Calculated properties

[DFT-r2SCAN] amorphous InGaZnO4, Zn atom (bonded to 4 O; to 5 O without the defect; 1.80 Å from the defect) at an O vacancy (charge 0; the missing O was bonded to 1 In and 3 Zn; nearest metals In at 1.6 Å, Zn at 1.8 Å, Zn at 2.2 Å, Zn at 2.6 Å and In at 3.2 Å) (remark: not checked against measurements; a learned potential made the glass; with the core hole its sign may differ): initial-state Zn 1s core-level shift (CLS) from the mean Zn binding energy in the defect-free film = 0.50 eV, initial-state ΔBE(Zn 1s) vs. the same atom without the defect = 0.95 eV
[rev-vdW-DF2] hydroxylated monoclinic HfO2(-111), with 2.3 terminal OH and 2.3 bridging OH per nm², band of the O-H stretch of OH bonded to two Hf (one mode per cell) at the reacting site before the step O-HfCl3* + H2O → O-HfCl2(OH)* + HCl (earlier: HfCl4 binds at O-H and loses Cl as HCl), 1.3 nm² cell (remark: not checked against measurements): IR intensity per cell with the field normal to the surface = 1.1 km/mol
[PBEsol ΔSCF on HSE06 geometries] a-SiO2/a-InGaZnO4 stack, Zn atom (bonded to 4 O at 1.92 to 2.07 Å; 2.4 Å from the defect's centre; 6.1 Å into the amorphous InGaZnO4 from the interface) at an O vacancy with added H (charge +3; 6.3 Å into the amorphous InGaZnO4 from the interface) in a stack (remark: atoms' shifts narrowly missed their lab check; one small model of the interface; includes a wider rearrangement of the stack; atoms move off their sites; the passivant doesn't stay bonded at the defect): Zn 2p XPS peak shift toward higher binding energy from the average position inside the amorphous InGaZnO4 before the defect is introduced = 0.54 eV, Zn 2p initial-state shift with respect to the average binding energy in the interior of the amorphous InGaZnO4 without the defect = 0.77 eV, screening contribution to the Zn 2p binding-energy shift with respect to the average inside the a-InGaZnO4 without the defect = -0.23 eV
[harmonic transition-state theory on r2SCAN+rVV10//rev-vdW-DF2] reaction vtms* → Si(CH3)3* + CH2CH* on Cu(111), vtms: vinyltrimethylsilane, SiC5H12 (remark: the same calculation in rev-vdW-DF2 missed its lab check on barriers): lg(k_fwd/s⁻¹) at 200 °C = 3.5, lg(k_fwd/s⁻¹) at 300 °C = 5.0, lg(k_fwd/s⁻¹) at 400 °C = 6.0, log₁₀(k_−1/s⁻¹), reverse step, per site with θ = 1 for each reacting adsorbate, T = 300 °C = 6.9, log10 of the reaction probability per gas-surface collision at 300 °C = -4.8
[DFT (LDA)] anatase TiO2 with 1 Al for Ti and 1 V for Ti in 16 formula units, lowest arrangement found, stress-free (remark: the same calculation in r2SCAN+rVV10 missed its lab check; these methods wrongly put other TiO2 phases below rutile): E − E_rutile = -10.3 meV per formula unit
[DFT-r2SCAN] interstitial H in the HfO2/Si(001) interface region, 7.9 Å into the Si from interface 2, the lower (001) face of Si against HfO2, bonded to 2 Si at charge +1, bonded to 1 Si at charge -1, Fermi level at the VBM of Si, against H2 molecules (remark: one site in one model; not checked against measurements): ΔHf (q = 0) = 1.62 eV, ΔHf (q = -1) = 2.19 eV
[r2SCAN+rVV10] 4H-SiC(000-1) with H on all other sites, reaction CH3Cl(g) → CH3* + Cl* (dissociative adsorption) at two neighbouring top atoms (bare C and bare C), A = 0.98 nm² per surface cell: Bader charge of the reacting Cl atom at the transition state = -0.18 e
[ωB97M-V/C-PCM//B3LYP-D4] the aqueous cleavage of the Si-O bond of Si(OH)2F-OSiH3 (a cluster model of SiO2) by H2SO4, 3 further explicit waters, etchant at 1 mol/L, its parts already together, associative path (remark: this method missed its lab check; the change with temperature is unreliable): log10 of the Eyring rate constant per bond (s⁻¹) at 80 °C and 1 M preassociated etchant = -0.2, log10 of the Eyring rate constant per bond (s⁻¹) at 160 °C and 1 M preassociated etchant = 0.2
[DFT-HSE06] Sb_ads on free-standing monolayer penta-PdSe2 (remark: such sites, shapes and spins missed their lab check): total magnetic moment (spin only) in charge state +1 = 0.0 Bohr magnetons, d(Sb–Se) to the nearest neighbour at q = +1 = 2.54 Å, height of the Sb atom above the outermost atomic plane (q = +1) = 0.65 Å, Bader net charge on antimony in charge state +1 = 1.00 e, total magnetic moment (spin only) in charge state 0 = 1 Bohr magnetons, d(Sb–Se) to the nearest neighbour at q = 0 = 2.55 Å
[rev-vdW-DF2//r2SCAN+rVV10] low-cristobalite SiO2(101) with 4.9 single silanol groups per square nanometre, reaction O-Hf(NEtMe)3* + MeNH2 → O-Hf(NHMe)(NEtMe)2* + HNEtMe (co-reactant's ligand exchange; following O-H* + Hf(NEtMe)4 → O-Hf(NEtMe)3* + HNEtMe; the grafted Hf is bonded to one O and one OH of the surface), A = 1.63 nm² per surface cell (remark: r2SCAN+rVV10 missed its lab check on barriers; a barrierless path may exist; a lower path may exist): barrier height referenced to the adsorbed state = 1.07 eV, apparent activation energy (TS relative to the separated reactants) = 0.26 eV
[r2SCAN on r2SCAN+rVV10 geometries] ZrO2 in the amorphous state, one Kr atom, lowest-energy site in one cell, centered 2.08 Å from the nearest atom of the pristine glass, shortest contact Kr–O 2.70 Å (remark: not checked against measurements; a learned potential made the glass): insertion energy (from the gas phase, negative when bound) = 2.34 eV
[ωB97M-V//ωB97X-D3(BJ)] pre-reaction complex of the gas-phase silylation AlH(CH3)2 + Si2Cl6 → AlH(SiCl3)(CH3) + SiCl3CH3, singlet spin state (remark: not checked against measurements): ΔH(298 K) relative to separated reactants = -28.3 kJ/mol
[HSE06 on r2SCAN geometries] Ga2O3 in the amorphous state, O atom (bonded to 3 Ga; 3.91 Å from the defect) at an O vacancy holding one H (charge +1; as H on metal; the missing O was bonded to 4 Ga; nearest metals Ga at 1.8 Å, Ga at 2.1 Å, Ga at 2.2 Å, Ga at 2.3 Å and Ga at 3.4 Å) (remark: such values missed their lab check; a learned potential made the glass): C_Q(¹⁷O) = 6.10 MHz
[DFT-HSE06] Li-Si co-doped wurtzite GaN with 4.17% Li and 8.33% Si on the cation sites, no applied stress, one SQS realization with cell contents Ga42Si4Li2N48 (remark: not checked against measurements): low-frequency dielectric constant for E ⊥ c, clamped cell = 9.34, ε33^S (static) = 10.32
[r2SCAN ΔSCF on r2SCAN+rVV10 geometries] β-Si3N4(0001) (6.0 NH2/nm², 6.0 NH/nm²), C atom (in C6H18HfN3; bonded to 2 H, N and C; one of 2 alike) of the adsorbed product of the step N-Hf(NEtMe)3* + NH3 → N-Hf(NH2)(NEtMe)2* + HNEtMe (earlier: Hf(NEtMe)4 binds at N-H and loses NEtMe as HNEtMe), at a coverage of 0.67/nm² (remark: its lab check passed, but had no case like this; the product may have lower forms): C 1s XPS binding energy referred to the vacuum level of the surface before adsorption and calibrated to a single measured peak = 289.17 eV
[rev-vdW-DF2] elementary step Hf(NH)Br* → HfNBr* + H* at the Hf/N-terminated (100) surface of HfN (remark: this method missed its lab check; the program warned about an electronic state; the barrier may be too low, as DFT didn't follow the whole path): activation energy from the adsorbed reactant = 1.11 eV
[a collision-limit estimate on ωB97M-V//PBE0-D3(BJ)] gas-phase reaction FeCpH(CO)2 → FeCp(CO)2 + H (remark: not checked against measurements; unsure, as CCSD(T) disagrees): upper limit of log10 k∞ (k∞ in s⁻¹) at 200 °C = -11.4, upper limit of log10 k∞ (k∞ in s⁻¹) at 300 °C = -6.4, upper limit of log10 k∞ (k∞ in s⁻¹) at 400 °C = -2.9
[r2SCAN+rVV10] Si(100)-(2×1) with one NH2 and one H on each dimer (NH2 all on the same side of the row) and adsorbed TaCl5, molecular adsorbate, areal density 0.85 nm⁻²: closest bonding distance of adsorbate Ta to surface N = 2.27 Å, shortest N-H···Cl hydrogen bond length, from surface H to acceptor Cl = 2.48 Å, largest Ta-Cl bond length change upon adsorption = 0.088 Å
[rev-vdW-DF2//r2SCAN+rVV10] Si(001)-2x1:H containing one Ge atom in the subsurface position right below the reaction site, reaction Si3H8(g) + H* → SiH3* + Si2H6(g) (exchange with a surface group; the molecule's Si atom gives one of its own H atoms to the leaving group, and takes the surface's) at a surface Si atom, A = 2.36 nm² per surface cell (remark: not checked against measurements): adsorption energy of the reactant before it reacts (negative values mean binding) = -0.45 eV, reaction energy after desorption of the gaseous product, relative to the separated reactants = -0.26 eV, energy change from separated reactants to products still adsorbed on the surface = -0.56 eV, energy needed to release the adsorbed product into the gas phase = 0.30 eV
[HISS] As dangling bond (backed by two Ga and one As) near the interface of Al2O3 on As-terminated GaAs(001), 1.6 Å into the GaAs from interface 2, the lower As-terminated (001) face of GaAs against Al2O3, total charge 0, reaction: As-H → bare As + H in a nearby bond (remark: one path at one site in one model; a route with other bond changes is lower; the bonds that change differ from those named; not checked against measurements): forward energy barrier = 1.45 eV, reverse energy barrier = 1.94 eV
[BEEF-vdW on rev-vdW-DF2 geometries] clean TiN(100) surface, ordered monolayer of the carboxylic acid C13H10O2 (R-COOH → RCOO* + ½ H2, R = biphenyl-4-yl) (remark: not checked against measurements; a small difference, which magnifies errors): reaction energy per additional molecule as coverage goes from 3.20 to 3.74 nm⁻² (negative if favourable) = -3.3 eV, reaction energy per additional molecule as coverage goes from 3.74 to 4.48 nm⁻² (negative if favourable) = -2.4 eV
[DFT-r2SCAN] cubic MgO (Fm-3m), F_i diffusion, path: the lowest for long-range travel, charge +1 (remark: not checked against measurements): lowest eigenvalue of the saddle-point elastic dipole tensor relative to the orientation-averaged ground state (positive for lattice expansion) = -7.3 eV, intermediate principal value of the saddle-point elastic dipole tensor relative to the orientation-averaged ground state (positive = expansive) = 0.4 eV, highest principal value of the activation elastic dipole tensor (saddle point minus orientation-averaged ground state, positive for expansion) = 8.6 eV
[DFT-HSE06] zincite (ZnO), fluorine–vacancy defect pair (F_O–v_Zn), charge 0, spin 1/2, about C1 symmetry, nucleus: F with 3 Zn at 2.04 to 2.06 Å, part of the defect, 3.65 Å from the atom with the most spin: site spin magnetisation (Voronoi-cell integration) = 0.000 electrons
[PBE0-D3(BJ) on r2SCAN+rVV10 geometries] non-crystalline SiBCN with 8 atom % H (represented by Si28B24N54C8H10), reaction B-N + HF → B-F + H-N of one molecule with one B-N bond, at one 1.44 Å bond picked for a low transition state, with the attacked B bonded to 3 N, and the leaving N to 1 H, 1 B and 1 Si at angles of 116° and 118° to the bond (remark: the glass is a bond-switching model; this glass's gap and easiest reactions may be those of defects; the highest of 2 saddles; the attacked bond doesn't fully break): calculated Eg(Γ) at the transition state = 3.79 eV